Simulation summary

InGeSbS (space group P3m1) / PET-OMAD-S+D3(BJ) (machine-learned potential) / Hill-averaged shear modulus G_H 21.51 GPa / Hill-averaged Young's modulus 54.58 GPa / single-crystal elastic constant C11 84.37 GPa / single-crystal elastic constant C12 24.08 GPa / single-crystal elastic constant C13 24.62 GPa / single-crystal elastic constant C33 49.31 GPa
Ga4AlSb5 (space group Imm2) / PBEsol / Hill-averaged shear modulus G_H 30.94 GPa / Hill-averaged Young's modulus 77.50 GPa / Poisson's ratio (Hill) 0.253 / Vickers hardness (empirical model) 4.672 GPa / aggregate compressional wave velocity V_P 4.199 km/s
Y2SnS4 (space group C2/m) / MACE-MPA-0 (machine-learned potential) / Hill-averaged shear modulus G_H 22.24 GPa / Hill-averaged Young's modulus 58.15 GPa / Poisson's ratio (Hill) 0.307 / aggregate compressional wave velocity V_P 4.628 km/s / speed of sound (shear waves, polycrystal) 2.440 km/s / Θ_D (elastic) 270.8 K
CsCO3 (space group R-3c) / SevenNet-0 (machine-learned potential) / Hill-averaged shear modulus G_H 3.96 GPa / Hill-averaged Young's modulus 10.78 GPa / single-crystal elastic constant C11 20.00 GPa / single-crystal elastic constant C12 9.79 GPa / single-crystal elastic constant C13 11.05 GPa / single-crystal elastic constant C33 14.65 GPa
BeZnSi2Bi4 (space group I-4) / PET-MAD-S 1.6 (machine-learned potential) / Hill-averaged shear modulus G_H 25.72 GPa / Hill-averaged Young's modulus 65.08 GPa / single-crystal elastic constant C11 68.81 GPa / single-crystal elastic constant C12 34.60 GPa / single-crystal elastic constant C13 34.43 GPa / single-crystal elastic constant C33 71.09 GPa
SnSi2Ge3 (space group Cm) / PBEsol / Hill-averaged shear modulus G_H 46.76 GPa / Hill-averaged Young's modulus 114.7 GPa / Poisson's ratio (Hill) 0.226 / Vickers hardness (empirical model) 7.061 GPa / aggregate compressional wave velocity V_P 5.342 km/s / speed of sound (shear waves, polycrystal) 3.177 km/s
CaFeOS (space group P21) / PET-OMat-S+D3(BJ) (machine-learned potential) / Hill-averaged shear modulus G_H 31.74 GPa / Hill-averaged Young's modulus 82.93 GPa / maximum phonon frequency at Γ (simulation cell) 545.3 cm-1 / Poisson's ratio (Hill) 0.306 / aggregate compressional wave velocity V_P 5.850 km/s / speed of sound (shear waves, polycrystal) 3.091 km/s
Cd7S4Se3 (space group R3m) / PET-OMat-S (machine-learned potential) / Hill-averaged shear modulus G_H 16.56 GPa / Hill-averaged Young's modulus 44.65 GPa / single-crystal elastic constant C11 72.20 GPa / single-crystal elastic constant C12 40.81 GPa / single-crystal elastic constant C13 33.41 GPa / single-crystal elastic constant C33 82.01 GPa
InGa3Sb4 (space group Pmm2) / PET-OMat-S (machine-learned potential) / Hill-averaged shear modulus G_H 24.19 GPa / Hill-averaged Young's modulus 60.69 GPa / Poisson's ratio (Hill) 0.254 / Vickers hardness (empirical model) 3.653 GPa / aggregate compressional wave velocity V_P 3.711 km/s / speed of sound (shear waves, polycrystal) 2.130 km/s
Cd5STe2Se2 (space group P1) / Stillinger-Weber (force field) / Hill-averaged shear modulus G_H 26.85 GPa / Hill-averaged Young's modulus 68.25 GPa / maximum phonon frequency at Γ (simulation cell) 339.8 cm-1 / enthalpy of mixing ΔH_mix from the I-4 end members Cd5STe4 and Cd5SSe4 8.539 meV atom⁻¹ / Poisson's ratio (Hill) 0.271 / aggregate compressional wave velocity V_P 3.878 km/s
SrOs2O6 (space group P-31m) / LDA / Hill-averaged shear modulus G_H 36.84 GPa / Hill-averaged Young's modulus 99.29 GPa / single-crystal elastic constant C11 226.1 GPa / single-crystal elastic constant C12 160.1 GPa / single-crystal elastic constant C13 72.63 GPa / single-crystal elastic constant C33 91.74 GPa
Sr3CaN2Br2 (space group Pm) / PBEsol / Hill-averaged shear modulus G_H 31.22 GPa / Hill-averaged Young's modulus 78.08 GPa / maximum phonon frequency at Γ (simulation cell) 413.8 cm-1 / enthalpy of mixing ΔH_mix from the R-3m end members Sr2NBr and Ca2NBr 11.54 meV atom⁻¹ / Poisson's ratio (Hill) 0.250 / aggregate compressional wave velocity V_P 4.591 km/s
RhPt2Zn4 (space group I4/mmm) / PET-OMat-S (machine-learned potential) (remark: doubtful: it relaxed to a cell whose proportions differ from the given one's by over 8%) / Hill-averaged shear modulus G_H 54.11 GPa / Hill-averaged Young's modulus 143.7 GPa / single-crystal elastic constant C11 185.5 GPa / single-crystal elastic constant C12 110.5 GPa / single-crystal elastic constant C13 122.0 GPa / single-crystal elastic constant C33 171.2 GPa
Mg6ZnO7 (space group Immm) / PET-OMAD-S (machine-learned potential) / Hill-averaged shear modulus G_H 117.4 GPa / Hill-averaged Young's modulus 286.1 GPa / Poisson's ratio (Hill) 0.219 / aggregate compressional wave velocity V_P 8.956 km/s / speed of sound (shear waves, polycrystal) 5.373 km/s / Θ_D (elastic) 837.6 K
LuScO2 (space group R-3m) / PBEsol / Hill-averaged shear modulus G_H 59.11 GPa / Hill-averaged Young's modulus 154.2 GPa / single-crystal elastic constant C11 195.3 GPa / single-crystal elastic constant C12 70.89 GPa / single-crystal elastic constant C13 97.67 GPa / single-crystal elastic constant C33 294.1 GPa
SrYAgSSe2 (space group Cmcm) / PET-MAD-S 1.6+D3(BJ) (machine-learned potential) / Hill-averaged shear modulus G_H 29.51 GPa / Hill-averaged Young's modulus 74.88 GPa / Poisson's ratio (Hill) 0.269 / aggregate compressional wave velocity V_P 4.143 km/s / speed of sound (shear waves, polycrystal) 2.329 km/s / Θ_D (elastic) 267.0 K
AgAuZnSiTe4 (space group I-4) / PBEsol / Hill-averaged shear modulus G_H 17.27 GPa / Hill-averaged Young's modulus 46.77 GPa / maximum phonon frequency at Γ (simulation cell) 330.1 cm-1 / enthalpy of mixing ΔH_mix from the I-42m end members Au2ZnSiTe4 and Ag2ZnSiTe4 1.064 meV atom⁻¹ / Poisson's ratio (Hill) 0.354 / aggregate compressional wave velocity V_P 3.420 km/s
Mg3TaN3 (space group Cmcm) / MACE-MPA-0 (machine-learned potential) (remark: doubtful: the cell is unstable against strain in DFT) / Hill-averaged shear modulus G_H 44.82 GPa / Hill-averaged Young's modulus 117.6 GPa / Poisson's ratio (Hill) 0.311 / aggregate compressional wave velocity V_P 5.525 km/s / speed of sound (shear waves, polycrystal) 2.891 km/s / Θ_D (elastic) 408.6 K
Ti2MoAu (space group Fm-3m) / EAM (force field) / Hill-averaged shear modulus G_H 35.85 GPa / Hill-averaged Young's modulus 99.45 GPa / single-crystal elastic constant C11 162.6 GPa / single-crystal elastic constant C12 138.6 GPa / single-crystal elastic constant C44 71.64 GPa / Poisson's ratio (Hill) 0.387
Mn3HgS2Te2 (space group P3m1) / PET-OMat-S (machine-learned potential) (remark: not the ground state) / Hill-averaged shear modulus G_H 11.89 GPa / Hill-averaged Young's modulus 32.48 GPa / single-crystal elastic constant C11 55.06 GPa / single-crystal elastic constant C12 30.30 GPa / single-crystal elastic constant C13 31.98 GPa / single-crystal elastic constant C33 65.61 GPa
Sc2GaAlN4 (space group C2/m) / PET-OMat-S+D3(BJ) (machine-learned potential) / Hill-averaged shear modulus G_H 128.7 GPa / Hill-averaged Young's modulus 322.6 GPa / Poisson's ratio (Hill) 0.254 / aggregate compressional wave velocity V_P 8.816 km/s / speed of sound (shear waves, polycrystal) 5.066 km/s / Θ_D (elastic) 776.4 K
CaRuCoAs2 (space group I-4m2) / MACE-MPA-0 (machine-learned potential) (remark: doubtful: it relaxed to a cell whose proportions differ from the given one's by over 8%) / Hill-averaged shear modulus G_H 29.04 GPa / Hill-averaged Young's modulus 75.93 GPa / single-crystal elastic constant C11 160.8 GPa / single-crystal elastic constant C12 57.42 GPa / single-crystal elastic constant C13 46.51 GPa / single-crystal elastic constant C33 57.58 GPa
BaFeCoP2 (space group I-4m2) / MACE-MPA-0 (machine-learned potential) / Hill-averaged shear modulus G_H 49.18 GPa / Hill-averaged Young's modulus 125.8 GPa / single-crystal elastic constant C11 185.5 GPa / single-crystal elastic constant C12 57.99 GPa / single-crystal elastic constant C13 71.28 GPa / single-crystal elastic constant C33 107.8 GPa
Tl3In5S4 (space group P3m1) / PET-MAD-S 1.6 (machine-learned potential) / Hill-averaged shear modulus G_H 13.69 GPa / Hill-averaged Young's modulus 35.26 GPa / maximum phonon frequency at Γ (simulation cell) 213.2 cm-1 / enthalpy of mixing ΔH_mix from the P-3m1 end members In2S and Tl2S -11.06 meV atom⁻¹ / Poisson's ratio (Hill) 0.288 / aggregate compressional wave velocity V_P 2.626 km/s
defect chalcopyrite HgAl2Se4 / PBEsol / Hill-averaged shear modulus G_H 20.21 GPa / Hill-averaged Young's modulus 51.21 GPa / single-crystal elastic constant C11 53.24 GPa / single-crystal elastic constant C12 23.81 GPa / single-crystal elastic constant C13 30.67 GPa / single-crystal elastic constant C33 53.72 GPa
In2PAs (space group R-3m) / PET-OMat-S (machine-learned potential) / Hill-averaged shear modulus G_H 26.31 GPa / Hill-averaged Young's modulus 66.62 GPa / single-crystal elastic constant C11 84.22 GPa / single-crystal elastic constant C12 30.56 GPa / single-crystal elastic constant C13 23.26 GPa / single-crystal elastic constant C33 105.8 GPa
AgMg2GaSe4 (space group I-42m) / PET-OMat-S (machine-learned potential) / Hill-averaged shear modulus G_H 15.55 GPa / Hill-averaged Young's modulus 41.98 GPa / single-crystal elastic constant C11 60.18 GPa / single-crystal elastic constant C12 39.93 GPa / single-crystal elastic constant C13 40.56 GPa / single-crystal elastic constant C33 56.41 GPa
marcasite-type FeSe2 (space group Pnnm) / PBEsol / Hill-averaged shear modulus G_H 102.9 GPa / Hill-averaged Young's modulus 247.7 GPa / Poisson's ratio (Hill) 0.203 / aggregate compressional wave velocity V_P 6.097 km/s / speed of sound (shear waves, polycrystal) 3.720 km/s
Pt2PdAl (space group P4/mbm) / SevenNet-0 (machine-learned potential) (remark: doubtful: it relaxed to a cell whose proportions differ from the given one's by over 8%) / Hill-averaged shear modulus G_H 42.33 GPa / Hill-averaged Young's modulus 118.0 GPa / single-crystal elastic constant C11 260.8 GPa / single-crystal elastic constant C12 130.3 GPa / single-crystal elastic constant C13 172.0 GPa / single-crystal elastic constant C33 199.1 GPa
tricalcium silicate (space group P-43m) / PBEsol / Hill-averaged shear modulus G_H 43.58 GPa / Hill-averaged Young's modulus 115.4 GPa / single-crystal elastic constant C11 144.9 GPa / single-crystal elastic constant C12 91.15 GPa / single-crystal elastic constant C44 60.24 GPa / maximum phonon frequency at Γ (simulation cell) 910.1 cm-1; vs expt.: Ca3SiO5 (phase not stated): Young's modulus = 135 GPa
TaFe4Pd (space group F-43m) / MACE-MPA-0 (machine-learned potential) / Hill-averaged shear modulus G_H 98.15 GPa / Hill-averaged Young's modulus 254.3 GPa / single-crystal elastic constant C11 321.9 GPa / single-crystal elastic constant C12 149.7 GPa / single-crystal elastic constant C44 107.1 GPa / Poisson's ratio (Hill) 0.295
WCo3AlCu (space group I4/mmm) / r2SCAN (remark: doubtful) / Hill-averaged shear modulus G_H 93.39 GPa / Hill-averaged Young's modulus 237.8 GPa / maximum phonon frequency at Γ (simulation cell) 347.4 cm-1 / Poisson's ratio (Hill) 0.273 / aggregate compressional wave velocity V_P 5.348 km/s / speed of sound (shear waves, polycrystal) 2.987 km/s